Simulation summary

r2SCAN+rVV10 gives Ba2CaSb2 (Ibam) an electron mass (along c) of 0.25 m_e, an electron mass (along b) of 0.37 m_e and an electron mass (along a) of 0.76 m_e.